First-principles data

Task: estimate the r2SCAN meta-GGA result for rhombohedral Cs4Mn3ZnF12 (space group R-3m).
Answer: net spin moment 0.2 μB per atom

Q: What does rev-vdW-DF2 give for hexagonal TiMoSe4 (space group P-6m2) (remark: doubtful)?
A: The density of states within about 0.2 eV of the Fermi energy is 0.223 states/eV per atom.

Task: estimate the PBE+D3(BJ) result for trigonal ordered In0.75Ga0.25Te0.5Se0.5 (space group P3m1) (-3.6% biaxial strain in the (0001) plane).
Answer: ε⊥ (normal to the (0001) plane) 2.252 %

Task: estimate the GGA-PBE result for CoNi4Cu5 (space group P-6m2).
Answer: net spin moment 0.2 μB per atom